First-principles data

Crystal & Symmetry & Theory & Result \\
\hline
YPt5Al2 & I4/mmm & DFT-r2SCAN & main component V_zz of the EFG tensor at Y 0.07 ×10²¹ V/m²; EFG asymmetry parameter η at the Y site 0.00; main component V_zz of the EFG tensor at Al -0.47 ×10²¹ V/m²; EFG asymmetry parameter η at the Al site 0.00; size of the Al NMR quadrupolar coupling C_Q 1.68 MHz; highest Al NQR frequency 0.504 MHz \\
RaSrLuBiO6 & #7 & DFT-r2SCAN & main component V_zz of the EFG tensor at Ra -10.9 ×10²¹ V/m²; EFG asymmetry parameter η at the Ra site 0.20; main component V_zz of the EFG tensor at Sr -3.24 ×10²¹ V/m²; EFG asymmetry parameter η at the Sr site 0.18; size of the Sr NMR quadrupolar coupling C_Q 23.9 MHz; highest Sr NQR frequency 3.97 MHz \\